{"compound": "CH2F2 on partially silylated alpha-cristobalite SiO2(101) with 2.4 OSiMe3 and 2.4 OH per nm²", "system": "coverage 0.61 per nm², intact", "method": "rev-vdW-DF2//r2SCAN+rVV10", "remark": "not checked against measurements; one of several forms of this termination", "binding energy to the surface (negative if bound) [eV]": -0.39}
{"compound": "1,3-dimethylimidazol-2-ylidene adsorbed on hydroxylated monoclinic HfO2(-111), with 2.3 terminal OH and 2.3 bridging OH per nm²", "system": "coverage 0.76 per nm², intact", "method": "ωB97M-V//r2SCAN+rVV10", "remark": "not checked against measurements", "binding energy to the surface (negative if bound) [eV]": -1.84}